First-principles data

With r2SCAN+rVV10, we obtain for the (001) surface of Tl4Ta2S11 (space group P-1) (ending in S over Tl) a surface energy γ of 0.28 J/m2. With r2SCAN+rVV10, we obtain for the SrAg2Te2(10-11) surface (space group P-3m1) (outermost layer Ag, subsurface Te) a surface energy γ of 0.34 J/m2. With r²SCAN, we obtain for the Ba2Cu2IrO6(01-12) surface (space group R-3m) (outermost layer BaO, subsurface Cu) a surface energy γ of 0.78 J/m2. With r²SCAN, we obtain for the RbZn4(BO3)3(001) surface (space group P2/c) (outermost layer half a plane of RbBO, subsurface O) a surface energy γ of 0.95 J/m2.